DFT results

Crystal & Symmetry & Case & measured & Functional & Enthalpy of formation [eV per atom] \\
\hline
TlInSe2 & R-3m & - & - & DFT (r2SCAN) & -0.7 \\
SrPr3Te4 & Pm-3m, cubic & - & - & DFT (r2SCAN) & -1.8 \\
LaV3O9 & P21/m, monoclinic & - & - & DFT (r2SCAN) & -2.8 \\
BN & P63/mmc, hexagonal & - & formation enthalpy -254.4 kJ/mol (hexagonal, 298 K) & r²SCAN+rVV10 & -1.4 \\
HfCdZn4 & F-43m, cubic & spin-restricted & - & DFT (r2SCAN) & 0.0 \\
MnGa2Al2 & Pn-3m, cubic & - & - & DFT (r2SCAN) & -0.1 \\
Ti3O4 & C2/m, monoclinic & - & - & r²SCAN+U & -3.0 \\
AsTe2 & P21/c, monoclinic & - & - & r²SCAN+D4 & 0.0 \\
MgZn2In9As3Se12 & P1 & - & - & r²SCAN+rVV10 & -0.7 \\
Sc11Nb3O24 & P1, triclinic & - & - & DFT (r2SCAN) & -3.6 \\
SrCoRhO4 & Pnma, orthorhombic & - & - & DFT (r2SCAN) & -1.7 \\
K4TeO5 & I4 & - & - & DFT (r2SCAN) & -1.6 \\
Zn2BeTe3 & Cmc21, orthorhombic & - & - & r²SCAN+rVV10 & -0.5 \\
Mg3Ga2P4 & I-42m, tetragonal & - & - & DFT (r2SCAN) & -0.5 \\
Rb2CuOsO6 & I4/mmm, tetragonal & - & - & r²SCAN+U & -1.3 \\
GeOs2SiS4 & P1, triclinic & - & - & DFT (r2SCAN) & -0.3 \\